Compound  Symmetry  Method  Remark  Magnetic moment [Bohr magnetons per atom]
CaLa₂Te₄  P2/m  r2SCAN+rVV10  -  0.00
Al₂₇BiP₂₆  F4̄3m  B3LYP  -  0.00
brizziite (sodium antimonate)  -  r2SCAN+rVV10  -  0.00
ScOsP  P6̄2m  DFT (r2SCAN)  -  0.00
HoMnO₄  I4₁/amd  r2SCAN+rVV10  4f moments left out  0.00
Rb2CeMnO4  P2/m  r2SCAN+U  -  0.00
SrIn2Se4  Fddd  r2SCAN+rVV10  -  0.00
Sr₃CdIn₆Sn₄  Immm  r2SCAN+rVV10  -  0.00
Mg₃₁MnO₃₂  Pm3̄m  r2SCAN0  the magnetic order is undecided  0.08
Nd2CoSb4  P-4m2  r2SCAN+rVV10  4f moments left out  0.00
TiTa3  Cmmm  DFT (r2SCAN)  the magnetic order is undecided  0.00
BeZnSn₂As₄  I4̄  HSEsol  -  0.00
CuMg2GaS4  I-42m  hybrid DFT (HSE06)  -  0.00